DFT results

- amorphous InZnO_x (In/Zn = 1/3), O atom (bonded to 2 In and 2 Zn at 1.97 to 2.25 Å), defect-free, melt-quenched sample 7: LAK on r2SCAN geometries (remark: such values missed their lab check; a learned potential made the glass) C_Q (e²qQ/h) of ¹⁷O 1.48 MHz
- amorphous Ga-Zn oxide (Ga:Zn = 1:2), O atom (bonded to 2 Ga and 1 Zn; 3.44 Å from the defect) at an O vacancy holding one H (charge +1; as H on metal; the missing O was bonded to 4 Zn; nearest metals Zn at 1.7 Å, Zn at 1.9 Å, Zn at 2.1 Å, Zn at 2.4 Å and Zn at 3.4 Å): r²SCAN (remark: such values missed their lab check; a learned potential made the glass; the sign means little, as η is near 1) C_Q (e²qQ/h) of ¹⁷O 4.47 MHz, EFG asymmetry parameter η 0.94
- amorphous phase of In-Ga-Zn-O with 1:4:1 cation stoichiometry, O atom (bonded to 3 Ga at 1.86 to 1.88 Å) (the higher in coupling of 2 such), defect-free, melt-quenched sample 4: LAK on r2SCAN geometries (remark: such values missed their lab check; a learned potential made the glass) C_Q (e²qQ/h) of ¹⁷O 6.11 MHz
- amorphous InGaO_x (In/Ga = 1/1), O atom (bonded to 4 In; 2.23 Å from the defect) at interstitial H (charge -1; as H on metal; nearest metals Ga at 1.5 Å, In at 2.0 Å, In at 2.8 Å, Ga at 3.1 Å and In at 3.5 Å): r²SCAN (remark: such values missed their lab check; a learned potential made the glass; usually not the lowest form at this charge) C_Q (e²qQ/h) of ¹⁷O 2.03 MHz, EFG asymmetry parameter η 0.81